Simulation summary

Formula & Symmetry & Functional & Remark & Alloy formation enthalpy from the Pm$\bar{3}$n parent compounds Mn$_3$Si and W$_3$Si [meV atom⁻¹] \\
\hline
Mn$_3$W$_3$Si$_2$ & R32 & r2SCAN & doubtful: a missing or small moment may come from starting with too little spin, or none & 61.34 \\